Calculated properties

Crystal, Space group, Functional, "Volume dependence of the magnetic moment, ∂ln m/∂ln V", Modulus of hydrostatic compression [GPa]
MoFe2Ni9, P4/mmm, r²SCAN, 0.61, 223
Ti6IrPt, Pm-3, r²SCAN, 1.69, 171
tetragonal Ga10NiCe2, "I4/mmm, No. 139", r²SCAN, 0.33, 80.6
monoclinic ZnIr6Co, "C2/m, No. 12", r²SCAN, 1.06, 310
Fe2GaSi, Pm-3m, r²SCAN, 2.06, 236
hexagonal V3Se4S2, "P-6m2, No. 187", r2SCAN+rVV10, 0.39, 32.2
tetragonal Ni2Co, "I4/mmm, No. 139", r²SCAN, 0.45, 224
tetragonal Co2SrAs2, "I4/mmm, No. 139", r²SCAN, 2.14, 73.5